Computed values

When TiVB₄ (#71) is calculated with DFT (r2SCAN), the Ti 3d electron count per atom (filled states) is 2.9, the occupied Ti 3d band centre relative to EF is -3.72 eV, the V 3d electron count per atom (filled states) is 3.9, the occupied V 3d band centre relative to EF is -3.17 eV, the B 2p electron count per atom (filled states) is 2.6 and the occupied B 2p band centre relative to EF is -5.83 eV.

We ran DFT (r2SCAN) on Sr2Cu3AuGe4 (P-4m2) and found that its Ge 4p electron count per atom (filled states) is 3.3 and its occupied Ge 4p band centre relative to EF is -2.85 eV.

When RbK₃Cd₂H₈ (#164) is calculated with DFT (r2SCAN), the Rb 4p electron count per atom (filled states) is 6.0, the centroid of the occupied Rb 4p PDOS (E_VBM = 0) is -10.23 eV, the K 3p electron count per atom (filled states) is 6.0, the centroid of the occupied K 3p PDOS (E_VBM = 0) is -13.19 eV, the Cd 4d electron count per atom (filled states) is 10 and the centroid of the occupied Cd 4d PDOS (E_VBM = 0) is -6.72 eV.

We ran r2SCAN+rVV10 on InSn₂Bi (#123) and found that its In 5s electron count per atom (filled states) is 1.5, its occupied In 5s band centre relative to EF is -4.34 eV, its In 5p electron count per atom (filled states) is 1.6, its Sn 5s electron count per atom (filled states) is 1.7, its occupied Sn 5s band centre relative to EF is -6.52 eV and its Sn 5p electron count per atom (filled states) is 2.2.

We ran DFT (r2SCAN) on CsAgRhF6 (P312) and found that its F 2p electron count per atom (filled states) is 5.6 and its centroid of the occupied F 2p PDOS (E_VBM = 0) is -3.96 eV.

We ran DFT (r2SCAN) on Fr₂RbGaF₆ (#225) and found that its Rb 4p electron count per atom (filled states) is 6.0, its centroid of the occupied Rb 4p PDOS (E_VBM = 0) is -6.97 eV, its Ga 4s electron count per atom (filled states) is 0.4, its centroid of the occupied Ga 4s PDOS (E_VBM = 0) is -4.06 eV, its Ga 4p electron count per atom (filled states) is 0.6 and its centroid of the occupied Ga 4p PDOS (E_VBM = 0) is -2.43 eV.

We ran DFT (r2SCAN) on Cu₂Cr₃HfS₈ (#53) and found that its Cu 3d electron count per atom (filled states) is 9.6, its occupied Cu 3d band centre relative to EF is -2.04 eV, its Cr 3d electron count per atom (filled states) is 4.7, its occupied Cr 3d band centre relative to EF is -2.33 eV, its Hf 5d electron count per atom (filled states) is 2.6 and its S 3p electron count per atom (filled states) is 4.7.

When K4Ag3F10 (I4/mmm) is calculated with DFT (r2SCAN), the K 3p electron count per atom (filled states) is 6.0, the occupied K 3p band centre relative to EF is -12.39 eV, the Ag 4d electron count per atom (filled states) is 9.3, the occupied Ag 4d band centre relative to EF is -2.97 eV, the F 2p electron count per atom (filled states) is 5.7 and the occupied F 2p band centre relative to EF is -3.80 eV.